{"formula": "alpha-alumina", "case": "La_Al-Zr_Al associate, charge 0, spin 1/2, about C3 symmetry, nucleus: O with 3 Al at 1.81 to 1.94 Å and 1 La at 2.15 Å, 4.06 Å from the atom with the most spin, mean of 3 alike", "xc": "HSE06", "isotropic ¹⁷O hyperfine constant A_iso [MHz]": -2.22, "anisotropic ¹⁷O hyperfine coupling constant b (A∥ = a + 2b) [MHz]": -0.59, "nuclear quadrupole coupling constant of ¹⁷O [MHz]": 3.82, "asymmetry parameter η": 0.64, "spin-up minus spin-down electron count in the atom's Voronoi cell [electrons]": 0.004, "net p-electron spin within the atom's projector augmented-wave sphere [electrons]": 0.001}
{"formula": "diamond-cubic germanium", "case": "Si_Ge-Oᵢ associate, at the measured lattice, charge 0, Cs symmetry, local vibrational mode: the highest of 4, shared by the defect's O and Si", "xc": "r²SCAN", "vibrational frequency in the harmonic approximation [cm^-1]": 1020, "harmonic wavenumber for a supercell of 64 lattice sites with single-k-point sampling [cm^-1]": 1022, "harmonic LVM frequency ω with ³⁰Si instead of ²⁸Si as the defect Si atom [cm^-1]": 1013, "harmonic vibrational frequency with ¹⁸O substituted for ¹⁶O at the defect O atom [cm^-1]": 975}